trigonal VMnInF₆ [No. 149]
functional: DFT-PBEsol
formation energy per atom: -2.3 eV atom⁻¹

InSbCl6 [C2/m]
functional: DFT (r2SCAN)
formation energy per atom: -1.1 eV atom⁻¹

B2 RuV, started as CsCl type
functional: RPA@r²SCAN
formation energy per atom: -0.3 eV atom⁻¹

monoclinic SnTa₃Ge₅ [No. 5]
functional: DFT (r2SCAN)
formation energy per atom: -0.1 eV atom⁻¹

monoclinic ordered PtCoSi₀.₇₅Ge₀.₂₅ [No. 6]
functional: N12
remark: doubtful: it includes the strain energy of another functional's geometry
formation energy per atom: -0.6 eV atom⁻¹

orthorhombic TaY₂As₃O [No. 71]
functional: DFT (r2SCAN)
formation energy per atom: -1.5 eV atom⁻¹

orthorhombic CdAu₂GeS₄ [No. 31]
functional: LAK
remark: doubtful: it includes the strain energy of another functional's geometry
formation energy per atom: -0.4 eV atom⁻¹

tetragonal FeSbO₄ [No. 109]
functional: DFT (LDA)
remark: doubtful: it includes the strain energy of another functional's geometry
formation energy per atom: -1.5 eV atom⁻¹

triclinic Ga₂MgAg₂Y₂ [No. 2], P-1 order
functional: PET-OMat-S (machine-learned potential)
formation energy per atom: -0.4 eV atom⁻¹

monoclinic CrTa₂Ba₃O₉ [No. 12]
functional: PBE+U
formation energy per atom: -3.3 eV atom⁻¹

cubic Hg₂Mn₂OF₆ [No. 227]
functional: PBE+U
formation energy per atom: -2.2 eV atom⁻¹

tetragonal GaAu₂AsSe₄ [No. 82]
functional: hybrid DFT (HSE06)
formation energy per atom: -0.1 eV atom⁻¹

orthorhombic ordered Hf₀.₅Zr₀.₅NiGe [No. 31]
functional: DFT (r2SCAN)
formation energy per atom: -0.8 eV atom⁻¹

orthorhombic Ag₅RhMo₂ [No. 38]
functional: DFT (r2SCAN)
formation energy per atom: 0.6 eV atom⁻¹

tetragonal AgIr₃Ti₈ [No. 123]
functional: DFT (LDA)
formation energy per atom: -0.6 eV atom⁻¹

monoclinic Ta₂NiSe₆ [No. 12]
functional: hybrid DFT (HSE06)
remark: doubtful: it includes the strain energy of another functional's geometry
formation energy per atom: -0.8 eV atom⁻¹

monoclinic Ta₃ZrC₄ [No. 12]
functional: MACE-MPA-0 (machine-learned potential)
formation energy per atom: -0.7 eV atom⁻¹

rhombohedral Pb₃Ge₂SSe₄ [No. 160]
functional: DFT-PBEsol
formation energy per atom: -0.4 eV atom⁻¹

monoclinic Ti₃N₂O [No. 12]
functional: DFT-PBEsol
formation energy per atom: -2.2 eV atom⁻¹

monoclinic SnSr₂S₃ [No. 12]
functional: DFT (r2SCAN)
formation energy per atom: -1.8 eV atom⁻¹

rhombohedral AlCdSbTe [No. 160]
functional: DFT (r2SCAN)
formation energy per atom: -0.4 eV atom⁻¹

tetragonal Pd₃ScMg₂ [No. 123]
functional: BLYP
remark: doubtful: it includes the strain energy of another functional's geometry
formation energy per atom: -0.9 eV atom⁻¹

orthorhombic C₂HgN₂Te₂ [No. 64]
functional: r²SCAN+D3(BJ)
formation energy per atom: 0.6 eV atom⁻¹

rhombohedral Ni₇Nb₆ [No. 166]
functional: hybrid DFT (HSE06)
remark: doubtful: it includes the strain energy of another functional's geometry
formation energy per atom: -0.1 eV atom⁻¹

MgTaPd2 [Cmmm]
functional: DFT-PBEsol
formation energy per atom: -0.4 eV atom⁻¹

Ca3LaTe4 [Cmmm]
functional: hybrid DFT (HSE06)
remark: doubtful: it includes the strain energy of another functional's geometry
formation energy per atom: -1.8 eV atom⁻¹

LiCdInTe2Se [P1], P1 order with 56% unlike pairs
functional: hybrid DFT (HSE06)
formation energy per atom: -0.8 eV atom⁻¹

monoclinic C₈H₆Te₂ [No. 14]
functional: TM
remark: doubtful: it includes the strain energy of another functional's geometry
formation energy per atom: 0.2 eV atom⁻¹

trigonal ordered Cd₀.₃₇₅Hg₀.₆₂₅S₀.₈₇₅Se₀.₁₂₅ [No. 156]
functional: DFT (LDA)
formation energy per atom: -0.5 eV atom⁻¹

C5H4N2O3Se2 [P-1]
functional: DFT (LDA)
remark: doubtful: it includes the strain energy of another functional's geometry
formation energy per atom: -0.5 eV atom⁻¹

hexagonal CoRe₃ [No. 194]
functional: RPA@r²SCAN
formation energy per atom: 0.0 eV atom⁻¹

tetragonal RuTi₄ [No. 87]
functional: LAK
remark: doubtful: it includes the strain energy of another functional's geometry
formation energy per atom: -0.3 eV atom⁻¹